DFT results

Calculations on the gas-phase dissociative ionization e⁻ + Ga(OMe) → Ga + OCH3⁺ (rearranged) + 2 e⁻ with PBE0-D3(BJ)//ωB97X-D3(BJ) (remark: not checked against measurements) yield a thermochemical threshold energy at 0 K of 11.26 eV.
Calculations on the gas-phase dissociative electron attachment e⁻ + BMe(OEt) → B(OEt) + CH3⁻ with CCSD(T)//ωB97X-D3(BJ) (remark: not checked against measurements) yield a thermochemical threshold energy at 0 K of 2.23 eV.
Calculations on the ionizing electron–Rh(SiH$_3$)(CO)$_2$ collision producing Rh(CO)$_2$ + SiH$_3$⁺ + 2e in the gas phase with B2GP-PLYP-D3(BJ)//ωB97X-D3(BJ) (remark: not checked against measurements) yield a thermochemical threshold energy at 0 K of 11.05 eV.
With r2SCAN-D4//ωB97X-D3(BJ), we obtain for the gas-phase dissociative electron attachment e⁻ + ZrCl3(OSiMe3) → ZrCl3⁻ + OSiMe3 (remark: not checked against measurements; a ground state's spin is unsure) a thermochemical threshold energy at 0 K of 4.35 eV.